DFT results

r2SCAN gives cubic Cs4O12Br [Im-3, no. 204] an electron effective mass m* of 3.80 m_e. r2SCAN+rVV10 predicts that rhombohedral Mg3CaBr8 [R-3m, no. 166] has a V/N of 28.0 Å^3/atom. r2SCAN+U gives Ag3PuI2Cl6 [C2/m] a number of electrons in occupied 4d states per Ag atom of 9.8, a silver 4d band centre (filled states only, Fermi level at zero) of -2.78 eV, a number of electrons in occupied 6d states per Pu atom of 2.2, a number of electrons in occupied 5f states per Pu atom of 4.9, a plutonium 5f band centre (filled states only, Fermi level at zero) of -2.61 eV and a number of electrons in occupied 5p states per I atom of 5.3. r2SCAN gives tetragonal Pt4YCa2Ge3 [P-4m2, no. 115] a real part of the relative permittivity at 633 nm of -1.7 and a dielectric loss factor ε″ at 633 nm wavelength of 9.6. r2SCAN gives tetragonal NiLaGeSi2 [I4mm, no. 107] an average Bader charge of La of 1.51 e, an average Bader charge of Ni of -0.70 e, an average Bader charge of Ge of -0.62 e and an average Bader charge of Si of -0.10 e. HSE06 predicts that monoclinic BaCoFeCmO6 [Cm, no. 8] has a largest absolute value of the integrated magnetization in a Cm atomic sphere of 6.62 Bohr magnetons, a size of the largest magnetic moment inside any iron atomic sphere of 3.62 Bohr magnetons and a size of the largest magnetic moment inside any cobalt atomic sphere of 1.90 Bohr magnetons. r2SCAN gives orthorhombic NaB3O5 [Pna21, no. 33] a mean Bader atomic volume of sodium of 8.6 Å^3, a mean Bader atomic volume of boron of 1.4 Å^3 and a mean Bader atomic volume of oxygen of 14.9 Å^3. r2SCAN gives hexagonal Co3U2Si [P63/mmc, no. 194] an unsigned on-site spin magnetic moment (U, w/ SOC) of 0.77 Bohr magnetons and an unsigned on-site spin magnetic moment (Co, w/ SOC) of 0.47 Bohr magnetons.